| compound | system | functional | remark | energy of the initial state relative to the neutral dangling bond alone and NH3 in the gas [eV] |
|---|---|---|---|---|
| •Si≡C_3 centre near the polar-face 4H-SiC/SiO2 interface | 0.8 Å into the 4H-SiC from interface 1, the Si face, (0001), of 4H-SiC against SiO2, total charge 0, reaction: Si• + NH3 → Si-NH2 + H | HSE06 | one path at one site in one model; an end point may not be fully relaxed; the path dips below its start; not checked against measurements | 0.40 |